Relaxed structures from a DFT study of these cases:
- the reaction Si* + Hacnac(g) → Si(acnac)* + H* (on O) (acnac = 4-iminopent-2-en-2-olate) at a top Si atom (originally bonded to 4 O) on amorphous SiO2 with 1.4 free OH per nm²
- a top Si atom (originally bonded to 4 O) carrying 1 acnac (the surface has 1 H on its O atoms; acnac = 4-iminopent-2-en-2-olate) on amorphous SiO2 with 1.4 free OH per nm²

They can include metastable forms and reference structures, such as a clean host or a free molecule. Learned potentials proposed many of the starting structures, and made any amorphous part.

A slab (C5H17NO59Si29), relaxed in r2SCAN+rVV10 with the first 34 atoms held:
111
Lattice="12.0481 0 0 -0.1842 12.0409 0 0 0 30" pbc="T T F"
H 6.495 8.504 6
H 1.397 2.37 6.221
H 5.891 4.253 6.189
H 11.44 11.547 6.235
O 0.269 11.591 6.618
O 0.771 2.226 6.933
O 8.161 3.645 7.092
H 10.633 4.226 7.212
Si 6.606 3.958 7.436
Si 6.571 8.685 7.449
Si 0.771 0.764 7.654
O 7.192 10.182 7.744
H 2.94 4.14 7.884
Si 9.444 3.98 8.027
O 5.941 2.668 8.148
O 7.549 7.546 8.092
O 5.076 8.57 8.086
O 2.237 0.405 8.21
O 6.488 5.182 8.481
O 9.145 0.083 8.704
O 11.695 0.874 8.784
O 9.067 5.368 8.81
O 3.884 10.753 8.875
O 9.703 2.679 8.951
Si 7.654 6.183 8.968
Si 7.948 10.878 9.001
Si 3.326 0.06 9.346
Si 10.2 1.178 9.301
Si 4.285 9.267 9.312
O 8.806 9.659 9.647
O 2.968 8.441 9.835
O 6.863 11.426 10.101
O 5.329 9.28 10.562
O 2.308 11.819 10.685
Si 3.046 4.298 9.372
O 4.47 1.141 9.642
Si 5.368 2.463 9.627
O 3.078 5.887 9.583
O 4.423 3.702 10.023
O 1.822 3.619 10.206
O 6.701 2.354 10.546
O 7.318 6.421 10.53
Si 2.818 7.055 10.649
O 10.418 1.094 10.878
O 1.372 6.816 11.344
Si 9.128 9.458 11.264
O 9.127 3.212 11.589
O 4.053 7.144 11.713
O 10.578 10.027 11.681
Si 7.067 11.552 11.698
Si 7.717 2.461 11.765
O 11.801 3.252 11.762
Si 1.375 3.376 11.757
O 8.963 7.933 11.779
Si 10.493 2.341 11.92
Si 7.642 7.003 12.001
Si 5.008 8.445 11.952
Si 2.002 0.306 12.149
O 7.988 10.3 12.075
O 8.176 0.861 12.157
O 1.992 1.942 12.241
O 6.413 7.925 12.535
O 0.327 11.8 12.491
O 5.764 11.864 12.598
O 1.818 4.666 12.674
Si 1.131 6.195 12.854
O 4.26 9.452 12.94
O 6.929 3.007 13.022
Si 11.279 10.699 13.001
O 7.791 5.836 13.098
O 2.88 11.771 13.227
O 10.361 1.637 13.339
O 11.69 5.869 13.397
O 1.732 7.437 13.741
O 0.052 9.555 13.797
Si 9.151 0.575 13.907
O 10.055 11.346 13.898
Si 3.61 10.519 13.959
Si 6.205 0.015 14.253
O 7.6 11.666 14.378
O 9.714 4.835 14.545
Si 7.197 2.652 14.593
Si 8.218 5.353 14.597
Si 1.228 8.739 14.608
O 2.509 9.733 14.824
H 0.284 0.806 14.877
O 6.021 1.534 14.867
O 8.595 1.867 14.856
Si 11.335 5.203 14.899
O 4.845 11.121 14.865
H 3.689 5.632 14.977
H 10.73 2.909 15.055
O 7.249 4.147 15.213
N 11.56 3.46 15.252
O 1.051 5.424 15.369
O 8.144 6.607 15.639
H 7.456 7.27 15.56
C 0.54 2.74 15.693
C 1.997 4.648 15.764
C 0.331 1.272 15.864
C 1.787 3.297 15.965
C 3.321 5.301 15.953
O 11.026 6.327 16.087
H 10.1 6.599 16.148
O 0.743 8.366 16.085
H 0.108 7.624 16.186
H 2.594 2.665 16.304
H 1.138 0.813 16.431
H 11.428 1.069 16.36
H 4.05 4.627 16.398
H 3.202 6.196 16.566

A slab (C5H17NO59Si29), relaxed in r2SCAN+rVV10 with the first 34 atoms held:
111
Lattice="12.0481 0 0 -0.1842 12.0409 0 0 0 30" pbc="T T F"
H 6.495 8.504 6
H 1.397 2.37 6.221
H 5.891 4.253 6.189
H 11.44 11.547 6.235
O 0.269 11.591 6.618
O 0.771 2.226 6.933
O 8.161 3.645 7.092
H 10.633 4.226 7.212
Si 6.606 3.958 7.436
Si 6.571 8.685 7.449
Si 0.771 0.764 7.654
O 7.192 10.182 7.744
H 2.94 4.14 7.884
Si 9.444 3.98 8.027
O 5.941 2.668 8.148
O 7.549 7.546 8.092
O 5.076 8.57 8.086
O 2.237 0.405 8.21
O 6.488 5.182 8.481
O 9.145 0.083 8.704
O 11.695 0.874 8.784
O 9.067 5.368 8.81
O 3.884 10.753 8.875
O 9.703 2.679 8.951
Si 7.654 6.183 8.968
Si 7.948 10.878 9.001
Si 3.326 0.06 9.346
Si 10.2 1.178 9.301
Si 4.285 9.267 9.312
O 8.806 9.659 9.647
O 2.968 8.441 9.835
O 6.863 11.426 10.101
O 5.329 9.28 10.562
O 2.308 11.819 10.685
Si 3.045 4.296 9.374
O 4.467 1.143 9.642
Si 5.369 2.463 9.626
O 3.068 5.885 9.582
O 4.423 3.702 10.024
O 1.823 3.622 10.216
O 6.702 2.347 10.54
O 7.312 6.425 10.524
Si 2.821 7.055 10.646
O 10.426 1.101 10.879
O 1.371 6.822 11.346
Si 9.124 9.442 11.267
O 9.116 3.212 11.589
O 4.052 7.141 11.711
O 10.58 10 11.699
Si 7.073 11.547 11.698
Si 7.71 2.456 11.767
O 11.788 3.271 11.763
Si 1.362 3.375 11.761
O 8.959 7.918 11.779
Si 10.484 2.351 11.92
Si 5.012 8.441 11.949
Si 7.633 6.988 12.009
Si 2.003 0.3 12.149
O 7.995 10.298 12.075
O 8.183 0.858 12.154
O 1.964 1.936 12.247
O 6.413 7.928 12.526
O 0.342 11.762 12.499
O 5.771 11.856 12.602
O 1.806 4.663 12.69
Si 1.141 6.193 12.848
O 4.245 9.451 12.924
O 6.904 2.982 13.018
Si 11.271 10.688 13.012
O 7.762 5.797 13.072
O 2.894 11.787 13.224
O 10.368 1.644 13.34
O 11.721 5.91 13.452
O 1.779 7.416 13.748
O 0.031 9.542 13.845
Si 9.152 0.582 13.908
Si 3.627 10.529 13.943
O 10.064 11.355 13.905
Si 6.216 0.007 14.258
O 7.612 11.665 14.376
O 9.673 4.801 14.49
Si 7.184 2.649 14.593
Si 8.174 5.364 14.6
Si 1.253 8.739 14.566
H 0.286 0.974 14.699
O 8.59 1.872 14.847
O 2.506 9.75 14.802
O 6.02 1.52 14.877
Si 11.224 5.279 14.917
O 4.851 11.113 14.864
H 10.781 2.965 15.02
N 11.582 3.549 15.245
O 7.214 4.139 15.206
H 3.559 6.102 15.414
C 0.607 2.856 15.618
O 0.952 5.597 15.649
O 7.998 6.626 15.587
C 0.471 1.372 15.698
C 1.827 3.452 15.925
C 1.951 4.826 15.933
O 10.696 6.419 15.995
H 8.859 6.856 15.976
O 0.76 8.243 16.035
H 1.363 0.909 16.112
H 2.673 2.833 16.182
H 11.299 7.143 16.212
H 1.076 7.328 16.169
H 11.656 1.101 16.312
C 3.229 5.512 16.274
H 4.012 4.808 16.544
H 3.073 6.211 17.1

A slab (C5H17NO59Si29), relaxed in r2SCAN+rVV10 with the first 34 atoms held:
111
Lattice="12.0481 0 0 -0.1842 12.0409 0 0 0 30" pbc="T T F"
H 6.495 8.504 6
H 1.397 2.37 6.221
H 5.891 4.253 6.189
H 11.44 11.547 6.235
O 0.269 11.591 6.618
O 0.771 2.226 6.933
O 8.161 3.645 7.092
H 10.633 4.226 7.212
Si 6.606 3.958 7.436
Si 6.571 8.685 7.449
Si 0.771 0.764 7.654
O 7.192 10.182 7.744
H 2.94 4.14 7.884
Si 9.444 3.98 8.027
O 5.941 2.668 8.148
O 7.549 7.546 8.092
O 5.076 8.57 8.086
O 2.237 0.405 8.21
O 6.488 5.182 8.481
O 9.145 0.083 8.704
O 11.695 0.874 8.784
O 9.067 5.368 8.81
O 3.884 10.753 8.875
O 9.703 2.679 8.951
Si 7.654 6.183 8.968
Si 7.948 10.878 9.001
Si 3.326 0.06 9.346
Si 10.2 1.178 9.301
Si 4.285 9.267 9.312
O 8.806 9.659 9.647
O 2.968 8.441 9.835
O 6.863 11.426 10.101
O 5.329 9.28 10.562
O 2.308 11.819 10.685
Si 3.037 4.296 9.374
O 4.463 1.147 9.641
Si 5.364 2.466 9.624
O 3.026 5.882 9.606
O 4.422 3.71 10.019
O 1.816 3.605 10.2
O 6.704 2.341 10.527
O 7.349 6.421 10.539
Si 2.827 7.066 10.666
O 10.398 1.083 10.881
Si 9.119 9.46 11.264
O 1.399 6.9 11.416
O 9.109 3.213 11.59
O 11.79 3.233 11.735
Si 1.363 3.37 11.749
O 4.08 7.129 11.703
O 10.562 10.059 11.653
Si 7.062 11.548 11.699
Si 7.696 2.465 11.766
O 8.981 7.938 11.811
Si 10.473 2.338 11.908
Si 5.024 8.437 11.949
Si 7.656 6.991 12.025
Si 2.001 0.309 12.147
O 7.981 10.297 12.076
O 8.164 0.866 12.168
O 2.003 1.948 12.239
O 6.429 7.928 12.526
O 0.312 11.837 12.474
O 5.753 11.84 12.592
O 1.784 4.669 12.666
Si 1.088 6.182 12.858
O 4.237 9.436 12.916
O 6.865 3.015 12.989
Si 11.263 10.737 12.969
O 7.828 5.832 13.125
O 2.856 11.749 13.233
O 11.618 5.869 13.285
O 10.353 1.68 13.354
O 0.052 9.543 13.688
Si 9.12 0.608 13.91
O 1.604 7.306 13.944
Si 3.596 10.489 13.949
O 10.046 11.381 13.875
H 10.276 7.623 14.081
Si 6.002 12.029 14.249
H 11.212 3.143 14.376
O 7.589 11.668 14.383
Si 7.101 2.656 14.568
Si 1.163 8.758 14.608
H 0.466 1.426 14.748
Si 7.99 5.4 14.712
O 5.955 1.508 14.83
O 8.518 1.904 14.807
O 9.502 4.854 14.836
Si 10.971 5.593 14.821
O 2.491 9.68 14.794
N 11.718 3.858 14.895
O 10.36 7.215 14.948
O 4.829 11.084 14.855
H 2.134 1.927 15.102
O 7.043 4.136 15.206
C 1.099 1.967 15.45
C 0.674 3.394 15.587
O 7.614 6.63 15.685
H 8.339 7.268 15.735
H 11.783 8.098 16.099
O 0.568 8.597 16.093
O 11.791 5.936 16.296
H 1.07 1.471 16.422
C 1.341 4.218 16.523
C 0.797 5.411 16.897
H 2.198 3.833 17.056
H 1.618 7.193 17.687
C 1.3 6.211 18.042
H 2.121 5.708 18.548
H 0.484 6.384 18.747

A slab (C5H17NO59Si29), relaxed in r2SCAN+rVV10 with the first 34 atoms held:
111
Lattice="12.0481 0 0 -0.1842 12.0409 0 0 0 30" pbc="T T F"
H 6.495 8.504 6
H 1.397 2.37 6.221
H 5.891 4.253 6.189
H 11.44 11.547 6.235
O 0.269 11.591 6.618
O 0.771 2.226 6.933
O 8.161 3.645 7.092
H 10.633 4.226 7.212
Si 6.606 3.958 7.436
Si 6.571 8.685 7.449
Si 0.771 0.764 7.654
O 7.192 10.182 7.744
H 2.94 4.14 7.884
Si 9.444 3.98 8.027
O 5.941 2.668 8.148
O 7.549 7.546 8.092
O 5.076 8.57 8.086
O 2.237 0.405 8.21
O 6.488 5.182 8.481
O 9.145 0.083 8.704
O 11.695 0.874 8.784
O 9.067 5.368 8.81
O 3.884 10.753 8.875
O 9.703 2.679 8.951
Si 7.654 6.183 8.968
Si 7.948 10.878 9.001
Si 3.326 0.06 9.346
Si 10.2 1.178 9.301
Si 4.285 9.267 9.312
O 8.806 9.659 9.647
O 2.968 8.441 9.835
O 6.863 11.426 10.101
O 5.329 9.28 10.562
O 2.308 11.819 10.685
Si 3.025 4.285 9.375
O 4.462 1.147 9.641
Si 5.362 2.469 9.624
O 2.999 5.872 9.608
O 4.415 3.71 10.018
O 1.809 3.583 10.196
O 6.696 2.348 10.532
O 7.324 6.429 10.531
Si 2.836 7.064 10.661
O 10.386 1.082 10.882
Si 9.116 9.444 11.265
O 1.417 6.945 11.43
O 9.095 3.202 11.611
O 11.771 3.217 11.721
Si 1.336 3.356 11.743
O 4.1 7.111 11.685
O 10.566 10.01 11.693
Si 7.058 11.535 11.698
Si 7.686 2.449 11.775
O 8.966 7.918 11.806
Si 10.459 2.327 11.937
Si 5.022 8.431 11.94
Si 7.63 6.983 12.02
Si 1.99 0.298 12.147
O 7.984 10.287 12.073
O 8.145 0.85 12.168
O 1.978 1.935 12.24
O 6.426 7.944 12.534
O 0.317 11.786 12.49
O 1.761 4.674 12.638
O 5.744 11.803 12.594
Si 1.052 6.172 12.822
O 4.204 9.415 12.895
O 6.85 2.976 13.007
Si 11.254 10.709 13.005
O 7.749 5.804 13.102
O 11.55 5.91 13.127
O 2.855 11.749 13.235
O 10.331 1.631 13.358
H 10.133 7.615 13.766
O 0.028 9.534 13.787
Si 9.12 0.582 13.927
Si 3.593 10.48 13.928
O 10.043 11.346 13.915
O 1.53 7.251 13.988
Si 6 11.993 14.249
O 7.584 11.63 14.383
Si 7.091 2.61 14.582
Si 10.854 5.65 14.64
O 10.143 7.224 14.644
Si 1.169 8.718 14.618
H 0.191 1.557 14.692
O 11.843 4.095 14.703
O 9.478 4.76 14.692
Si 7.968 5.339 14.672
O 5.944 1.463 14.843
O 8.504 1.859 14.837
O 2.487 9.664 14.774
H 1.797 2.257 14.88
O 4.825 11.043 14.852
O 7.028 4.091 15.219
C 0.839 2.096 15.384
H 8.305 7.252 15.58
C 0.238 3.422 15.702
O 7.642 6.553 15.688
O 0.671 8.493 16.16
H 1.017 1.51 16.283
N 11.454 6.026 16.279
H 11.374 7.005 16.526
H 0.752 9.283 16.701
C 0.254 3.926 16.995
C -0.077 5.256 17.227
H 0.661 3.329 17.797
H 0.797 6.775 18.423
C 0.174 5.888 18.557
H 11.278 6.212 19.001
H 0.669 5.203 19.24
